First-principles data

Q: What does r²SCAN-D4//ωB97X-D3(BJ) give for the gas-phase dissociation AlH(OEt) → AlH + OEt (remark: not checked against measurements; a structure keeps a stray imaginary mode)?
A: The bond dissociation energy D_0 is 3.54 eV.

Q: What does a collision-limit estimate on CCSD(T)//PBE0-D3(BJ) give for the gas-phase reaction ZnH(OH) → Zn(OH) + H (remark: not checked against measurements)?
A: The log10 of an upper bound on the high-pressure rate constant in s⁻¹ at 200 °C is -21.8, the log10 of an upper bound on the high-pressure rate constant in s⁻¹ at 300 °C is -15.1 and the log10 of an upper bound on the high-pressure rate constant in s⁻¹ at 400 °C is -10.4.

Q: What does rev-vdW-DF2//r²SCAN+rVV10 give for the etch step (*O)3Si(OH) + H2O(g) → (*O)2Si(OH)2 + *OH (H2O breaking the Si-O back bond, with a neighbouring group of the surface as the proton's relay) on (101) surface of α-cristobalite SiO2 with a single-silanol density of 4.9 nm⁻² (1.63 nm² surface cell) (remark: not checked against measurements)?
A: The initial-state adsorption energy E_ad (negative for binding) is -0.69 eV, the product energy minus the sum of the isolated reactant energies is 0.59 eV and the ΔE_rxn (separated reactants → product, best site found) is -0.07 eV.

Task: estimate the ωB97M-V//ωB97X-D3(BJ) result for the gas-phase dissociation AlH(NMe2)2⁺ → AlH(NMe2) + NMe2⁺ (remark: not checked against measurements; a ground state's spin is unsure; the ion is taken intact, though it has a lower isomer).
Answer: 0 K dissociation energy 5.09 eV